{"compound": "AlB7N8", "space_group": "Cm", "system": "at 2 GPa", "method": "r2SCAN+D3(BJ)", "computed band gap [eV]": 2.1}